| formula | symmetry | case | method | remark | highest zone-center phonon [cm⁻¹] |
|---|---|---|---|---|---|
| FeN4 | P-1 | -3% biaxial strain in the (001) plane, other dimensions held | r²SCAN | without LO-TO splitting | 1281 |
| Ta5Fe | P4/mmm, no. 123 | (100)-plane biaxial strain: -2.4% | HSE06 | without LO-TO splitting | 240 |
| SrNiZnAl2 | I4mm, no. 107 | lattice fixed to that of SrPtZnAl2 | HSEsol | without LO-TO splitting | 275 |
| Y3CuZn2 | P4/mmm, no. 123 | - | MACE-MPA-0 (machine-learned potential) | without LO-TO splitting | 135 |
| VIr2Zn | P4/mmm, no. 123 | - | HSE06 | without LO-TO splitting | 304 |
| Ni2In | Fd-3m, no. 227 | - | SevenNet-l3i5 (machine-learned potential) | without LO-TO splitting | 314 |
| In3Al2AsSb4 | R3m | at 3 GPa | SevenNet-l3i5 (machine-learned potential) | without LO-TO splitting | 352 |
| CrB4 | Immm | +1.6% uniaxial strain along [100], other dimensions held | r²SCAN | without LO-TO splitting | 945 |
| Si4Ge3Sn | Cm, no. 8 | - | PBEsol | without LO-TO splitting | 489 |
| Nb5Ga | P2/m, no. 10 | -0.75% axial strain in the [100] direction | MACE-MPA-0 (machine-learned potential) | without LO-TO splitting | 230 |
| Cd3Be3Se4Te2 | P3m1 | - | PBEsol | without LO-TO splitting | 539 |
| Ag2ZnCl4 | I-4, no. 82 | - | r²SCAN | without LO-TO splitting | 279 |
| MgAlGaSnAs4 | I-4, no. 82 | pressure: 4 GPa | HSE06 | without LO-TO splitting | 362 |
| Au2HgSiTe4 | I-42m, no. 121 | - | r²SCAN | without LO-TO splitting | 326 |
| CsLaSe2 | R-3m | - | PET-OMAD-S (machine-learned potential) | without LO-TO splitting | 139 |
| In4PSb3 | P3m1 | on the lattice of In4AsSb3 | SevenNet-0 (machine-learned potential) | without LO-TO splitting | 279 |
| Cs3TaO2S2 | Imm2, no. 44 | pressure: 2 GPa | PBEsol | without LO-TO splitting | 846 |
| CdZn4S3Te2 | Imm2, no. 44 | - | Stillinger-Weber (force field) | without LO-TO splitting | 436 |
| Rb2Na2HfTe4 | C222, no. 21 | - | HISS | without LO-TO splitting | 219 |
| La4Cu3Ge | Pmm2 | +2.4% biaxial strain in the (001) plane | HSE06 | without LO-TO splitting | 144 |
| BaSr4N2Te2 | C2/m | - | PBEsol+D3 | doubtful: it relaxed to a cell whose proportions differ from the given one's by over 8%; without LO-TO splitting | 462 |
| MnFe2Co | I4/mmm, no. 139 | - | PBEsol | doubtful; without LO-TO splitting | 263 |
| RbTlCuAuI4 | C2, no. 5 | -1% axial strain in the [100] direction | HSE12s | without LO-TO splitting | 236 |
| Mo2IrNi | P4/mmm | - | PET-OMAD-S (machine-learned potential) | without LO-TO splitting | 208 |